DFT results

Within r2SCAN+rVV10, a 6-layer stack of H-MoTe2 in AbA BcB AbA BcB AbA BcB stacking (atomic planes listed from the bottom, A/B/C for anions and a/b/c for cations) (remark: not checked against measurements) is found to have a difference in mean electrostatic potential at the atomic sites (layer 2 minus layer 1, counted from the bottom) of -41.8 mV, a net electron transfer from layer 1 to the overlying layer 2 of 1.44 ×10¹² cm⁻², a difference in mean electrostatic potential at the atomic sites (layer 3 minus layer 2, counted from the bottom) of 48.3 mV, a net electron transfer from layer 2 to the overlying layer 3 of -1.59 ×10¹² cm⁻², a difference in mean electrostatic potential at the atomic sites (layer 4 minus layer 3, counted from the bottom) of -48.3 mV and a net electron transfer from layer 3 to the overlying layer 4 of 1.60 ×10¹² cm⁻².
Within transition-state theory on r2SCAN+rVV10, the reaction O-H* + HfI4 → O-HfI3* + HI on methylated a-SiO2 slab modeling SiOCH, bearing 2.8 Si-CH3 groups and 1.4 OH groups per nm² (1.45 nm² slab cell, gas phase at 10 Pa) (remark: this method missed its lab check on sticking probabilities; one patch of a glass that a learned potential made; the slab may have a lower form) is found to have an Arrhenius activation energy of the surface reaction starting from the adsorbed state at 250 °C of 0.39 eV, a log10 of the prefactor of the reaction from the adsorbed state in s⁻¹ at 250 °C of 12.5, a base-10 logarithm of the unimolecular rate constant from the adsorbed state in s⁻¹ at 250 °C of 8.8, a log10 of the rate constant of the reverse reaction in s⁻¹ at 250 °C of 7.9 and a base-10 logarithm of the reactive sticking coefficient, 250 °C of -1.3.
Al(CH3)Cl2* dissociation to Al(CH3)Cl* + Cl* at the (111) surface of rhodium was studied in harmonic transition-state theory on RPBE//rev-vdW-DF2, where its base-10 logarithm of the forward reaction rate constant in s⁻¹ at 200 °C equals 11.2, its base-10 logarithm of the forward reaction rate constant in s⁻¹ at 300 °C equals 11.4, its base-10 logarithm of the forward reaction rate constant in s⁻¹ at 400 °C equals 11.6, its lg(k_rev/s⁻¹) at 300 °C, site-normalised, unit coverages equals 10.4 and its log10 of the reactive sticking probability at 300 °C equals 0.0.
Within B2GP-PLYP-D3(BJ)//ωB97X-D3(BJ), the gas-phase dissociative ionization e⁻ + Mo(cod)(CO) → Mo(cod) + CO⁺ + 2 e⁻ (cod: 1,5-cyclooctadiene) (remark: not checked against measurements) is found to have a thermodynamic threshold (T = 0 K) of 15.83 eV.
Within r2SCAN on r2SCAN+rVV10 geometries, a C atom (bonded to 3 H and N; one of 8 alike) of intact adsorbed Ti(NMe2)4 on a-Si3N4 with 4.3 NH2/nm² and 4.3 NH/nm² (θ = 0.86 nm⁻²) (remark: one small patch, and a learned potential made the glass; the surface is metastable, as it has a lower form; partly dissociated, with a bond stretched by over 18%; a bond of the surface opens) is found to have a ground-state Bader charge of C of 0.36 e, a QTAIM charge of C in the presence of the core hole, including the hole's charge of -0.76 e, a Bader electron gain ΔN of the adsorbate in response to core ionization (overestimates the transferred charge) of 0.09 and a range (max − min) of C 1s shifts over like atoms in the initial-state approximation of 0.33 eV.
Within ωB97M-V//ωB97X-D3(BJ), gaseous Si(CH2tBu)F3 (name: trifluoro(neopentyl)silane) (remark: the ion is at best metastable; a dipole-bound anion wouldn't show in this basis) is found to have an adiabatic EA of -0.87 eV.
Within RPBE, trigonal La2O3 (lanthanum(III) oxide) (space group P-3m1, trigonal) (A-type structure) is found to have a unit cell dimension a of 3.962 Å and a c of 6.287 Å. Experimentally, La2O3 (P-3m1) has a = 3.937, c = 6.13 Å (hexagonal).
Within PBEsol ΔSCF on r2SCAN+rVV10 geometries, an F atom (bonded to Al of the surface) of reacted hexafluorobutadiene (split into 2 × F (on Al) and C4F4 (on Al and Ni)) on bare NiAl(110) (coverage 1.08 per nm²) (remark: not checked against measurements; other products may be lower) is found to have a F 1s XPS chemical shift from F in the 1.31 Å F–C bond of gas-phase C4F6 (work function of the adsorbate-free surface added) of -6.56 eV.